At the transition-state theory on r2SCAN+rVV10 (no better than guessing on published processes) level, the initial uptake of bis(tert-butylimido)bis(dimethylamido)molybdenum after the inhibitor butylphosphonic acid (100 Pa; a full layer wherever it stays) on clean TiN(100) versus amorphous SiO2 with a surface OH density of 4.1 per nm² (precursor partial pressure 10 Pa) (remark: this method missed its lab check on sticking probabilities; first steps on ideal surfaces, not a film's selectivity; one patch of a glass that a learned potential made; the slab has a lower form; this approach missed its lab check on selectivity; uptake on SiO2 is rough; uptake on TiN(100) is rough) shows an orders of magnitude in uptake-rate ratio, TiN(100) over SiO2, at 150 °C of -110.7, an orders of magnitude in uptake-rate ratio, TiN(100) over SiO2, at 250 °C of -89.6 and an orders of magnitude in uptake-rate ratio, TiN(100) over SiO2, at 350 °C of -75.2.